According to r²SCAN, rhombohedral AgTlO2 (No. 166) (elements: metals) has a lowest energy change on exchanging the positions of two dissimilar atoms of 1.56 eV.
According to r²SCAN, orthorhombic FeZr3N (No. 63) has a lowest energy change on exchanging the positions of two dissimilar atoms of 3.05 eV.